{"formula": "FeTa2F12", "sg": "P-1", "xc": "r²SCAN+U+rVV10", "average volume of iron atoms by Bader partitioning [Å^3]": 9.5, "average volume of tantalum atoms by Bader partitioning [Å^3]": 8.7, "average volume of fluorine atoms by Bader partitioning [Å^3]": 14.4}
{"formula": "orthorhombic RaY2NiO5", "sg": "Immm", "xc": "r²SCAN+U", "electron occupation of the 4d subshell per yttrium atom": 1.3, "normalized first moment of the occupied Y 4d projected density of states about the VBM [eV]": -2.94, "electron occupation of the 3d subshell per nickel atom": 8.2, "normalized first moment of the occupied Ni 3d projected density of states about the VBM [eV]": -2.93, "electron occupation of the 2p subshell per oxygen atom": 5.1, "normalized first moment of the occupied O 2p projected density of states about the VBM [eV]": -2.32}
{"formula": "Eu2TeI2", "sg": "P-3m1", "xc": "r²SCAN+rVV10", "site-projected magnetic moment of Eu [μ_B]": 6.91, "site-projected magnetic moment of Te [μ_B]": -0.07, "site-projected magnetic moment of I [μ_B]": -0.04}
{"formula": "tetragonal PtCu4Zn5", "sg": "P4/mmm", "xc": "r²SCAN", "N(E_F) with SOC [per eV per atom]": 0.24, "cohesive energy including spin-orbit coupling [eV/atom]": 3.00}
{"formula": "Sc4AsSe2", "sg": "Cmcm", "xc": "r²SCAN", "average volume per atom [Å^3/atom]": 21}
{"formula": "trigonal La6Al2GeS14", "sg": "P3", "xc": "r²SCAN", "shear modulus G [GPa]": 31.2, "Young modulus [GPa]": 80.0, "Poisson's ratio σ": 0.28, "theoretical density [g/cm^3]": 4.30, "modulus of hydrostatic compression [GPa]": 60.5, "universal anisotropic index": 0.26}
{"formula": "monoclinic K2CeScTe4", "sg": "P2/m", "xc": "r²SCAN+rVV10", "magnetic moment per atom [μ_B/atom]": 0.0}
{"formula": "NaBaPO4", "sg": "P3m1", "xc": "r²SCAN", "conduction-band effective mass parallel to the ab plane [m₀]": 0.52, "c-axis electron effective mass [m₀]": 0.50}
{"formula": "hexagonal Al(IO3)3", "sg": "P6_3", "xc": "r²SCAN", "elastic constant C11 [GPa]": 92.2, "elastic constant C12 [GPa]": 20.4, "elastic constant C13 [GPa]": 31.0, "elastic constant C33 [GPa]": 38.5, "elastic constant C44 [GPa]": 27.5}
{"formula": "tetragonal NaAmMo2O8", "sg": "I-4", "xc": "r²SCAN shifted to the HSE06 gap", "refractive index perpendicular to the c axis at 589 nm": 2.09, "refractive index n in the crystallographic c direction at λ = 589 nm": 2.03}
{"formula": "HfRh2Ag", "sg": "P4/mmm", "xc": "r²SCAN", "ρλ product along the least favorable axis [×10⁻¹⁶ Ω m²]": 17.1}
{"formula": "trigonal Ta4Ga2CN", "sg": "P-3m1", "xc": "r²SCAN", "CIELAB lightness": 77, "a* value": 0.00, "CIELAB b*": 2, "C* (CIELAB color)": 2}
{"formula": "C20H22N2NiO10S2", "sg": "P-1", "xc": "r²SCAN+rVV10", "Ni quadrupolar coupling constant C_Q (absolute value) [MHz]": 27.3, "highest NQR transition frequency for Ni [MHz]": 14.3, "S-site V_zz [×10²¹ V/m²]": -1.44, "EFG asymmetry (S)": 0.74, "S quadrupolar coupling constant C_Q (absolute value) [MHz]": 2.41, "highest NQR transition frequency for S [MHz]": 1.31}
{"formula": "monoclinic Rb2SrUSe4", "sg": "P2/m", "xc": "r²SCAN+rVV10", "U-projected spin moment magnitude from a calculation with spin-orbit coupling [μ_B]": 1.89, "total spin moment (SOC included) [μB per formula unit]": 1.91}
{"formula": "triclinic MoO3", "sg": "P-1", "xc": "HSE06", "theoretical VBM–CBM gap [eV]": 2.9, "observed": "MoO3 (Pnma): band gap = 2.9 eV (crystalline)"}
{"formula": "Ag6RhF8", "sg": "R-3m", "xc": "r²SCAN", "spectral reflectance R(λ) at 450 nm [%]": 13, "spectral reflectance R(λ) at 550 nm [%]": 12, "spectral reflectance R(λ) at 633 nm [%]": 12, "spectral reflectance R(λ) at 650 nm [%]": 12}